Calculated properties

Task: estimate the r²SCAN result for Pd<sub>4</sub>LaP<sub>2</sub> (space group P4<sub>2</sub>/mnm).
Answer: computed band gap 0.00 eV